Simulation summary

At the PBE level, B2 cobalt aluminide shows a near-Fermi-level density of states (DOS, window half-width ≈ 0.4 eV) of 0.446 states/eV per atom.

According to PBEsol, a germanium dopant on a vanadium site (Ge_V) in rutile vanadium dioxide (1/8 substitution) has a near-Fermi-level density of states (DOS, window half-width ≈ 0.4 eV) of 0.485 states/eV per atom, a spin polarization near the Fermi level of 73.58 %, a net μ_spin per cell of 6.971 μB and a highest spin moment of any atom of 0.905 μB.

According to r2SCAN, a neutral tantalum-site vacancy (V_Ta) in TaIrCo2 in P4/mmm (32 atoms/cell) has a near-Fermi-level density of states (DOS, window half-width ≈ 0.4 eV) of 0.905 states/eV per atom.

According to PBE, neutral antisite bismuth on the gallium sublattice (Bi_Ga) (next to 2 As and 2 Bi) in Ga3AsBi2 in Cm (30 atoms/cell) has a near-Fermi-level density of states (DOS, window half-width ≈ 0.4 eV) of 0.088 states/eV per atom.

According to LDA, nickeline (nickel arsenide) has a near-Fermi-level density of states (DOS, window half-width ≈ 0.4 eV) of 0.574 states/eV per atom.

According to LDA, aluminum in I4/mmm has a near-Fermi-level density of states (DOS, window half-width ≈ 0.4 eV) of 0.379 states/eV per atom.

At the PBE level, alpha-NiS in P63/mmc shows a near-Fermi-level density of states (DOS, window half-width ≈ 0.4 eV) of 0.755 states/eV per atom.

According to LDA, a neutral Al vacancy (site 2 of 4) in Ta2NbAl9 in C2/m (24-atom cell) has a near-Fermi-level density of states (DOS, window half-width ≈ 0.4 eV) of 0.374 states/eV per atom.

At the PBE level, ordered Hf0.75Zr0.25Se0.5S0.5Te in Cm shows a near-Fermi-level density of states (DOS, window half-width ≈ 0.4 eV) of 0.214 states/eV per atom.

According to vdW-DF-C09, a neutral oxygen-site vacancy (V_O) (site 4 of 4) in Ba3HfNb2O9 in P4/mmm (30 atoms/cell) has a near-Fermi-level density of states (DOS, window half-width ≈ 0.4 eV) of 0.323 states/eV per atom.

According to PBEsol, a niobium dopant on a tantalum site (Nb_Ta) in TaMoS2Se2 in P-6m2 (1/4 substitution) (remark: doubtful: the cells may differ in a second way, such as a distortion that only some of them made, so their differences needn't come from the stated change) has a near-Fermi-level density of states (DOS, window half-width ≈ 0.4 eV) of 0.446 states/eV per atom.

According to PBEsol, a neutral Co vacancy (next to 8 Co) in Co2Al in P-3m1 (36-atom cell) has a near-Fermi-level density of states (DOS, window half-width ≈ 0.4 eV) of 0.990 states/eV per atom, a spin polarization near the Fermi level of -47.40 %, a net μ_spin per cell of 18.72 μB and a highest spin moment of any atom of 1.743 μB.

At the PBE level, a hafnium dopant on a zirconium site (Hf_Zr) in rock-salt zirconium nitride in Fm-3m (1/16 substitution) shows a near-Fermi-level density of states (DOS, window half-width ≈ 0.4 eV) of 0.311 states/eV per atom.

At the LDA level, an iodine dopant on a tellurium site (I_Te) (next to 2 Ag and 4 Sc) in NaAgSc2Te4 in P4/mmm (1/16 substitution) shows a near-Fermi-level density of states (DOS, window half-width ≈ 0.4 eV) of 0.323 states/eV per atom.

According to r2SCAN, H substituting for N in rock-salt TiN in Fm-3m (1 in 16) has a near-Fermi-level density of states (DOS, window half-width ≈ 0.4 eV) of 0.407 states/eV per atom.

According to PBE, Zr3Co2Ni2Si5 in Pmm2 has a near-Fermi-level density of states (DOS, window half-width ≈ 0.4 eV) of 0.387 states/eV per atom.

At the r2SCAN level, a vanadium dopant on a tantalum site in TaWO4 in P-6m2 (1/4 substitution) shows a near-Fermi-level density of states (DOS, window half-width ≈ 0.4 eV) of 0.091 states/eV per atom, a spin polarization near the Fermi level of 7.42 %, a net μ_spin per cell of 2.15 μB and a highest spin moment of any atom of 1.244 μB.

At the PBEsol level, the neutral carbon self-interstitial (C_i) in Ge3C in P6_3mc (32 atoms/cell) shows a near-Fermi-level density of states (DOS, window half-width ≈ 0.4 eV) of 0.235 states/eV per atom.

At the PBE level, Pd2BiSb in P-6m2 shows a near-Fermi-level density of states (DOS, window half-width ≈ 0.4 eV) of 0.510 states/eV per atom.

According to AM05, BaPbBiSbS6 in Cm has a near-Fermi-level density of states (DOS, window half-width ≈ 0.4 eV) of 0.275 states/eV per atom.

At the rSCAN level, W3Ti2SiC6 in P-62m shows a near-Fermi-level density of states (DOS, window half-width ≈ 0.4 eV) of 0.363 states/eV per atom.

According to LAK, an aluminum dopant on a silicon site (Al_Si) in orthorhombic platinum silicide in Pnma (6.25% Al-doped) has a near-Fermi-level density of states (DOS, window half-width ≈ 0.4 eV) of 0.217 states/eV per atom.

At the LDA level, neutral hydrogen at an interstitial site (H_i) in δ-molybdenum mononitride in P6_3mc (32 atoms/cell) shows a near-Fermi-level density of states (DOS, window half-width ≈ 0.4 eV) of 0.394 states/eV per atom.

At the LDA level, V2InB2 in Cmmm shows a near-Fermi-level density of states (DOS, window half-width ≈ 0.4 eV) of 0.797 states/eV per atom.